Formula	Space group	System	Theory	S (ne = 10¹⁹ cm⁻³, T = 900 K, τ⁻¹ ∝ DOS) [uV/K]	S (p = 10¹⁹ cm⁻³, T = 900 K, 1/τ ∝ DOS) [uV/K]
Bi2Sn2Sr7	No. 166	temperature: 900, bands: hse06, doping: 19	Boltzmann transport with scattering in proportion to the density of states (r2SCAN's bands fitted to HSE06's, with spin-orbit coupling)	-476	368
BiMg3Sb5	No. 24	temperature: 900, bands: hse06, doping: 19	Boltzmann transport with scattering in proportion to the density of states (r2SCAN's bands fitted to HSE06's, with spin-orbit coupling)	-384	416